Calculations on the Ba1 Ge1 Pd2(11-20) surface (R-3m) (4.4 Å thick film) with DFT (r2SCAN) yield a surface formation energy of 0.81 J/m^2.
With r²SCAN+D3(BJ)-ATM, we obtain for the Al2 Ge1 Sn1 Sr3(100) surface (Imm2) (10.8 Å thick film) a calculated electronic band gap of 0.00 eV.
With TM, we obtain for corundum-type vanadium sesquioxide (R-3c) a total magnetic moment per atom of 0.80 μ_B/atom.
With GAM, we obtain for the Ag1 Co1 Zr4(101) surface (P4/mcc) (4.1 Å thick film) a workfunction of 3.42 eV.
Calculations on a neutral Al-on-Pd antisite (4-fold site) in La2Pd3CuAl4 (P-4m2) (30-atom cell, from the pure elements) with r²SCAN+D3(BJ)-ATM+SOC (remark: doubtful: it includes the strain energy of another functional's geometry) yield a formation enthalpy of 0.81 eV.
With vdW-DF-cx, we obtain for Ge2BiGaTe5 (R3m) a DOS within ~0.4 eV of E_F of 0.341 states/eV per atom.
Calculations on bismuth indate (BiInO3) (R3c) with HISS+SOC yield a calculated direct band gap of 4.719 eV.
Calculations on Ba1 Ca3 Fe2 O12 Sr2 (P-4) with DFT (r2SCAN) (remark: doubtful: the cell and its end members may not have kept one structure) yield a mixing enthalpy with respect to I4/m Ba2SrFeO6 and I4/m Ca2SrFeO6 of 21.53 meV/atom.
With OFR2, we obtain for S1 Zr2 (P63/mmc) a DOS within ~0.4 eV of E_F of 0.530 states/eV per atom.
With M06-SX, we obtain for an iron-on-zirconium substitution in 1T-zirconium ditelluride (P-3m1) (1 out of 9) a M_tot per cell of 5.188 μ_B and a maximum spin magnetic moment on a single atom of 3.810 μ_B.
Calculations on a neutral tellurium antisite on the mercury site (site 3 of 3) in Cd3 Hg3 Mg1 Te7 (Cm) (42-atom cell, chemical potentials of the pure elements) with DFT (PBEsol) yield a formation enthalpy of 1.50 eV.
Calculations on an arsenic-on-ruthenium substitution in Al3 Ru2 (I4/mmm) (1 out of 10) with DFT (r2SCAN) yield a ΔE_sub of 3.05 eV.
Experimentally, undoped WO3 (P21/c) has a band gap of 2.75 eV (crystalline). Calculations on a rhenium-on-tungsten substitution (site 1 of 2) in monoclinic tungsten trioxide (P21/c) (1 out of 8) with MS1 (remark: doubtful) yield a calculated largest eigenvalue gap in the neighborhood of the Fermi level of 0.537 eV.
Calculations on a neutral Al-on-Fe antisite (site 1 of 3) in Fe2Pt3Al (Cmmm) (36-atom cell) with DFT (PBEsol) yield an average outward displacement of the defect's nearest neighbors of 0.019 Å and a maximum host-atom displacement of 0.117 Å.
With PET-OMat-S (machine-learned potential), we obtain for a ruthenium-on-lead substitution in lead dioxide (PbO2) (Pnma) (1 out of 8) a ΔE_sub of -0.35 eV.
Calculations on a neutral Ni-on-Ti antisite in BaTiNiAs2 (I-4m2) (25-atom cell) with hybrid DFT (HSE06) (remark: doubtful) yield a M_tot per cell of 4 μ_B.